Calculated properties

cubic boron phosphide, Cu on the B site, charge state -2, free-carrier scattering neglected, defect concentration 1 × 10²⁰ cm⁻³, T = 300 K, RTA
functional: HSE06 (partly with r2SCAN force constants) + T-matrix and Boltzmann transport
remark: the same calculation in r2SCAN missed its lab check on dopants that give free carriers; from a small supercell, whose images affect the defect strongly
frequency below which phonons contribute 50% of κL: 2.9 THz
MFP below which phonons contribute 50% of the lattice thermal conductivity: 610 nm

a-In–Ga–Zn–O with cation ratio In:Ga:Zn = 2:1:2, Zn atom (bonded to 3 O and 1 H; to 4 O without the defect; 1.71 Å from the defect) at an O vacancy with one H 2.3 Å away (charge -1; as H on metal; the missing O was bonded to 2 In and 1 Zn; the metals nearest to the vacant site are In at 1.6 Å, In at 1.8 Å, Zn at 2.3 Å, Zn at 2.8 Å and Zn at 3.3 Å)
functional: LAK on r2SCAN geometries
remark: such values missed their lab check; a learned potential made the glass; metals trap two of the electrons, and in HSE06 such forms are almost never as stable as charge +1
nuclear quadrupole coupling constant C_Q of ⁶⁷Zn: 34.4 MHz

wurtzite-type ZnO with calcium substituted on 8.33% of the cation sites, (0001) epitaxial film, 0% biaxial strain, alloy modeled by one Zn44Ca4O48 SQS, polarization reversal of 48 formula units along the lowest path found without constraints
functional: r2SCAN+rVV10
average volume per cation in the transition-state structure: 24.49 Å^3
ratio of lattice constants c/a at the transition state: 1.615
calculated band gap (at the transition state): 1.4 eV

amorphous Ga-Zn oxide (Ga:Zn = 1:1), O atom (bonded to 3 Ga; 3.65 Å from the defect) at an O vacancy (charge +2; the missing O was bonded to 2 Ga and 1 Zn; nearest metals Ga at 2.0 Å, Ga at 2.4 Å, Zn at 2.7 Å, Ga at 3.5 Å and Ga at 3.7 Å)
functional: HSE06 on r2SCAN geometries
remark: such values missed their lab check; a learned potential made the glass
C_Q(¹⁷O): -2.67 MHz

Br/Ge(100) at a coverage of 6.3 nm⁻² (substrate initially bare with p(2×2) buckled dimers), recoil ejection of Br from the surface, Br recoil perpendicular to and away from the surface, outermost site, 1 Br–Ge surface bond, cell area 1.28 nm², 0 K
functional: r2SCAN+rVV10 on r2SCAN geometries
remark: the same calculation in r2SCAN missed its lab check on differences between elements' cohesive energies
energy cost of removing a neutral bromine atom with all atomic positions fixed: 3.29 eV

gaseous MoO2I, name: iododioxomolybdenum
functional: binary-encounter-Bethe (BEB) theory on G0W0 levels//ωB97X-D3(BJ)
remark: not checked against measurements
total electron impact ionisation cross-section at 70 eV: 12.5 Å²
total electron impact ionisation cross-section at 100 eV: 12.2 Å²
total electron impact ionisation cross-section at 200 eV: 9.77 Å²
total electron impact ionisation cross-section at 500 eV: 5.81 Å²
total electron impact ionisation cross-section at 1000 eV: 3.55 Å²

indium gallium zinc oxide (ZnInGaO4) (space group R3m), substitutional manganese impurity at the zinc site (MnZn), ordered cell, defect charge +1, 2S = 4
functional: DFT-PBEsol
remark: its small supercell probably lowers the symmetry
minimum manganese–oxygen separation r_min: 1.89 Å
k_stretch(Mn–O) for the nearest O: 7.8 eV/Å²
d(Mn–O) for the 2nd–3rd nearest O atoms: 1.97 Å
Mn–O stretching force constant for the 2nd to 3rd nearest O atoms: 4.2 eV/Å²
d(Mn–O) for the 4th nearest O atom: 1.98 Å
bond-stretching force constant k between Mn and its 4th closest O atom: 3.8 eV/Å²

first intermediate in the aqueous cleavage of the Si-O bond of Si(OH)3-OAs(OH)2 (a cluster model of arsenic-doped oxide) by HF with H3PO4, 3 further explicit waters, etchant at 1 mol/L, its parts already together, associative path; at this point: adduct
functional: B3LYP-D4/C-PCM
length of the Si–O bond to the leaving group: 1.690 Å
Si–F bond distance (new bond): 1.735 Å
angle subtended at the central atom by the added group and the leaving group: 90 deg